First-principles data

orthorhombic AlTh (space group Pnma) by r²SCAN => heat of formation -0.36 eV per atom